{"formula": "Fe3Ni12Ge", "sg": "P4/mmm", "xc": "DFT (r2SCAN)", "net moment [μB per atom]": 1.1}
{"formula": "RaGdCl5", "sg": "C2/c", "xc": "r²SCAN+rVV10", "net moment [μB per atom]": 1.0}
{"formula": "C22H20Mn2N4O12P2", "sg": "P-1", "xc": "r²SCAN+rVV10", "net moment [μB per atom]": 0.0}
{"formula": "RbCaCrCl6", "sg": "P-31c", "xc": "r²SCAN+U+rVV10", "net moment [μB per atom]": 0.3}